GLLB-SC gives YAlTe3 (space group Cmc2_1) a theoretical difference between the direct and fundamental band gaps (GLLB-SC) of 0.00 eV.
GLLB-SC gives orthorhombic distrontium silicide a theoretical difference between the direct and fundamental band gaps (GLLB-SC) of 0.00 eV.
GLLB-SC gives Mg2SnGeP4 (space group I-4) a theoretical difference between the direct and fundamental band gaps (GLLB-SC) of 0.08 eV.